Compound	Space group	Method	Heat of formation [eV per atom]
MgNb2O4	Pm	r2SCAN	-2.73